First-principles data

At the r²SCAN level, BaHfIr (space group P4/nmm, #129) shows a Ba 5d partial density of states at the Fermi level per eV per Ba atom of 0.80, a Hf 5d partial density of states at the Fermi level per eV per Hf atom of 0.90 and an Ir 5d partial density of states at the Fermi level per eV per Ir atom of 0.18. At the r²SCAN level, As3PS4Sc8 (space group R-3m, #166) shows a Sc 3d partial density of states at the Fermi level per eV per Sc atom of 0.62, an As 4s partial density of states at the Fermi level per eV per As atom of 0.003, an As 4p partial density of states at the Fermi level per eV per As atom of 0.074, a P 3p partial density of states at the Fermi level per eV per P atom of 0.055 and a S 3p partial density of states at the Fermi level per eV per S atom of 0.057. At the r²SCAN level, BiCGeLa4 (space group Cmcm, #63) shows a Bi 6p partial density of states at the Fermi level per eV per Bi atom of 0.049. At the r²SCAN level, InLa2Y (space group I4/mmm, #139) shows a La 5d partial density of states at the Fermi level per eV per La atom of 1.33, a La 4f partial density of states at the Fermi level per eV per La atom of 0.14, an Y 4d partial density of states at the Fermi level per eV per Y atom of 0.80, an In 5s partial density of states at the Fermi level per eV per In atom of 0.013 and an In 5p partial density of states at the Fermi level per eV per In atom of 0.25. According to r²SCAN, Al5NbTi2 (space group I4/mmm, #139) has a Ti 3d partial density of states at the Fermi level per eV per Ti atom of 1.14, a Nb 4d partial density of states at the Fermi level per eV per Nb atom of 1.07 and an Al 3p partial density of states at the Fermi level per eV per Al atom of 0.21. According to r²SCAN, As4Cr3Rh (space group P2/m, #10) has a Cr 3d partial density of states at the Fermi level per eV per Cr atom of 0.45, a Rh 4d partial density of states at the Fermi level per eV per Rh atom of 0.53, an As 4s partial density of states at the Fermi level per eV per As atom of 0.035 and an As 4p partial density of states at the Fermi level per eV per As atom of 0.25. At the r²SCAN level, AuCu2Mg3Y3 (space group P-62m, #189) shows an Y 4d partial density of states at the Fermi level per eV per Y atom of 1.39, a Cu 3d partial density of states at the Fermi level per eV per Cu atom of 0.095 and an Au 5d partial density of states at the Fermi level per eV per Au atom of 0.059. At the r²SCAN level, NPtTaTi2 (space group P4/mmm, #123) shows a Ti 3d partial density of states at the Fermi level per eV per Ti atom of 0.87, a Ta 5d partial density of states at the Fermi level per eV per Ta atom of 0.60, a Pt 5d partial density of states at the Fermi level per eV per Pt atom of 0.30 and a N 2p partial density of states at the Fermi level per eV per N atom of 0.039. According to r²SCAN, AuRuZr2 (space group P4/mmm, #123) has a Zr 4d partial density of states at the Fermi level per eV per Zr atom of 1.00, a Ru 4d partial density of states at the Fermi level per eV per Ru atom of 0.41 and an Au 5d partial density of states at the Fermi level per eV per Au atom of 0.14. According to r²SCAN, Au2CuSc4Zn (space group R-3m, #166) has a Sc 3d partial density of states at the Fermi level per eV per Sc atom of 0.76, a Cu 3d partial density of states at the Fermi level per eV per Cu atom of 0.088, an Au 5d partial density of states at the Fermi level per eV per Au atom of 0.094 and a Zn 3d partial density of states at the Fermi level per eV per Zn atom of 0.011. According to r²SCAN, AlAu5Mg2 (space group Pbam, #55) has an Au 5d partial density of states at the Fermi level per eV per Au atom of 0.063 and an Al 3p partial density of states at the Fermi level per eV per Al atom of 0.34. At the r²SCAN level, Ge2IrLa5N (space group Cmc21, #36) shows a La 5d partial density of states at the Fermi level per eV per La atom of 0.63, a La 4f partial density of states at the Fermi level per eV per La atom of 0.080, an Ir 5d partial density of states at the Fermi level per eV per Ir atom of 0.25, a Ge 4s partial density of states at the Fermi level per eV per Ge atom of 0.014, a Ge 4p partial density of states at the Fermi level per eV per Ge atom of 0.29 and a N 2p partial density of states at the Fermi level per eV per N atom of 0.069. According to r²SCAN, La6IrAg5 (space group Cmmm) has a La 5d partial density of states at the Fermi level per eV per La atom of 1.11, a La 4f partial density of states at the Fermi level per eV per La atom of 0.13, an Ir 5d partial density of states at the Fermi level per eV per Ir atom of 0.29 and an Ag 4d partial density of states at the Fermi level per eV per Ag atom of 0.072. According to r²SCAN, F11SrZr2 (space group Ibam, #72) has a Sr 4d partial density of states at the Fermi level per eV per Sr atom of 0.019, a Zr 4d partial density of states at the Fermi level per eV per Zr atom of 0.009 and a F 2p partial density of states at the Fermi level per eV per F atom of 0.92. According to r²SCAN, Ag4La5Mg (space group P4/mmm, #123) has a La 5d partial density of states at the Fermi level per eV per La atom of 1.19, a La 4f partial density of states at the Fermi level per eV per La atom of 0.11 and an Ag 4d partial density of states at the Fermi level per eV per Ag atom of 0.072. At the r²SCAN level, La5O12Pd2 (space group C2/m, #12) shows a La 5d partial density of states at the Fermi level per eV per La atom of 0.038, a La 4f partial density of states at the Fermi level per eV per La atom of 0.021, a Pd 4d partial density of states at the Fermi level per eV per Pd atom of 0.89 and an O 2p partial density of states at the Fermi level per eV per O atom of 0.41. According to r2SCAN+rVV10, LaSb3Zr (space group Pbcm, #57) has a La 5d partial density of states at the Fermi level per eV per La atom of 0.28, a La 4f partial density of states at the Fermi level per eV per La atom of 0.068, a Zr 4d partial density of states at the Fermi level per eV per Zr atom of 0.74, a Sb 5s partial density of states at the Fermi level per eV per Sb atom of 0.026 and a Sb 5p partial density of states at the Fermi level per eV per Sb atom of 0.29. At the r²SCAN level, Ca2OSc2Si2 (space group I4/mmm, #139) shows a Ca 3d partial density of states at the Fermi level per eV per Ca atom of 0.023, a Sc 3d partial density of states at the Fermi level per eV per Sc atom of 0.12, a Si 3p partial density of states at the Fermi level per eV per Si atom of 0.15 and an O 2p partial density of states at the Fermi level per eV per O atom of 0.018. At the r²SCAN level, GeLa2Ru (space group P21/m, #11) shows a La 5d partial density of states at the Fermi level per eV per La atom of 0.66, a La 4f partial density of states at the Fermi level per eV per La atom of 0.095, a Ru 4d partial density of states at the Fermi level per eV per Ru atom of 0.50, a Ge 4s partial density of states at the Fermi level per eV per Ge atom of 0.060 and a Ge 4p partial density of states at the Fermi level per eV per Ge atom of 0.48. At the r²SCAN level, HgNa2Pb (space group F-43m, #216) shows a Hg 5d partial density of states at the Fermi level per eV per Hg atom of 0.010, a Pb 6s partial density of states at the Fermi level per eV per Pb atom of 0.015 and a Pb 6p partial density of states at the Fermi level per eV per Pb atom of 0.40. At the r²SCAN level, NiRh2Sn6 (space group P21/c) shows a Ni 3d partial density of states at the Fermi level per eV per Ni atom of 0.34, a Rh 4d partial density of states at the Fermi level per eV per Rh atom of 0.38, a Sn 5s partial density of states at the Fermi level per eV per Sn atom of 0.064 and a Sn 5p partial density of states at the Fermi level per eV per Sn atom of 0.27. At the r²SCAN level, As2Ca (space group Pnma, #62) shows a Ca 3d partial density of states at the Fermi level per eV per Ca atom of 0.048, an As 4s partial density of states at the Fermi level per eV per As atom of 0.011 and an As 4p partial density of states at the Fermi level per eV per As atom of 0.067. According to r²SCAN, Co2CuGe2 (space group Pmma, #51) has a Co 3d partial density of states at the Fermi level per eV per Co atom of 0.66, a Cu 3d partial density of states at the Fermi level per eV per Cu atom of 0.092, a Ge 4s partial density of states at the Fermi level per eV per Ge atom of 0.030 and a Ge 4p partial density of states at the Fermi level per eV per Ge atom of 0.22. At the r2SCAN+U level, CuFe3Ni2O24P6 (space group R3, #146) shows a Cu 3d partial density of states at the Fermi level per eV per Cu atom of 0.12, a Ni 3d partial density of states at the Fermi level per eV per Ni atom of 0.10, a Fe 3d partial density of states at the Fermi level per eV per Fe atom of 0.27, a P 3p partial density of states at the Fermi level per eV per P atom of 0.007 and an O 2p partial density of states at the Fermi level per eV per O atom of 0.50. According to r²SCAN, Pt4GeSi3 (space group Pm) has a Pt 5d partial density of states at the Fermi level per eV per Pt atom of 0.19, a Ge 4s partial density of states at the Fermi level per eV per Ge atom of 0.073, a Ge 4p partial density of states at the Fermi level per eV per Ge atom of 0.18 and a Si 3p partial density of states at the Fermi level per eV per Si atom of 0.16. According to r²SCAN, B6Lu2Ni3 (space group Cmmm, #65) has a Lu 5d partial density of states at the Fermi level per eV per Lu atom of 0.43, a Lu 4f partial density of states at the Fermi level per eV per Lu atom of 0.005, a Ni 3d partial density of states at the Fermi level per eV per Ni atom of 0.56 and a B 2p partial density of states at the Fermi level per eV per B atom of 0.17. According to r²SCAN, NbPd4Pt2 (space group P1, #1) has a Nb 4d partial density of states at the Fermi level per eV per Nb atom of 0.82, a Pd 4d partial density of states at the Fermi level per eV per Pd atom of 0.39 and a Pt 5d partial density of states at the Fermi level per eV per Pt atom of 0.56. At the r2SCAN+rVV10 level, I5PSc4 (space group C2/m, #12) shows a Sc 3d partial density of states at the Fermi level per eV per Sc atom of 0.73, a P 3p partial density of states at the Fermi level per eV per P atom of 0.015 and an I 5p partial density of states at the Fermi level per eV per I atom of 0.031. At the r2SCAN+rVV10 level, MgTe8Zr4 (space group C2/m, #12) shows a Zr 4d partial density of states at the Fermi level per eV per Zr atom of 0.97, a Te 5s partial density of states at the Fermi level per eV per Te atom of 0.008 and a Te 5p partial density of states at the Fermi level per eV per Te atom of 0.12. According to r²SCAN, Ge2Mg3PtY3 (space group P-62m, #189) has an Y 4d partial density of states at the Fermi level per eV per Y atom of 0.44, a Pt 5d partial density of states at the Fermi level per eV per Pt atom of 0.083, a Ge 4s partial density of states at the Fermi level per eV per Ge atom of 0.003 and a Ge 4p partial density of states at the Fermi level per eV per Ge atom of 0.18. According to r²SCAN, CaMg4Rh2 (space group P42/mnm, #136) has a Ca 3d partial density of states at the Fermi level per eV per Ca atom of 0.22 and a Rh 4d partial density of states at the Fermi level per eV per Rh atom of 0.32. According to r²SCAN, Fe2In3Y12 (space group I4/mmm, #139) has an Y 4d partial density of states at the Fermi level per eV per Y atom of 0.52, a Fe 3d partial density of states at the Fermi level per eV per Fe atom of 0.28, an In 5s partial density of states at the Fermi level per eV per In atom of 0.009 and an In 5p partial density of states at the Fermi level per eV per In atom of 0.15.